First-principles data

Task: estimate the DFT-r2SCAN result for Se_{O} in sapphire (aluminum oxide) (charge 0, atom: O with 4 Al at 1.77 to 2.06 Å, 3.9 Å from the defect).
Answer: net Bader charge on O in the ground state -1.67 e and Bader charge difference Δq of O (defective minus pristine crystal) 0.00 e

Task: estimate the HSE06-D3//r2SCAN+rVV10 result for ClF3 adsorbed on amorphous HfO2 with 6.7 OH per nm² (coverage 0.84 per nm², reacted: split into FCl (unbound) and 2 × F (on Hf), 2 Cl-F bonds opened) (remark: not checked against measurements; one small patch, and a learned potential made the glass; other products may be lower).
Answer: energy change on reactive adsorption of the gas-phase molecule (negative if exothermic) -3.18 eV

Q: What does RPBE-D3//r2SCAN+rVV10 give for the TiI4/Ge(100) adsorption system, bare p(2×2) substrate with buckled dimers (adsorbed as the whole molecule, 0.78 per square nanometre) (remark: the same calculation in r2SCAN+rVV10 missed its lab check; the gap nearly closes, so it's sensitive to the cell and method)?
A: The binding energy to the surface (negative if bound) is -1.68 eV.

Task: estimate the optB88-vdW//rev-vdW-DF2 result for AlH2(CH3)_ads → AlH(CH3)_ads + H_ads on aluminum-terminated Al3Ti(110) (remark: this method puts whole depositions too far uphill).
Answer: reaction energy for separately adsorbed reactants and products 0.10 eV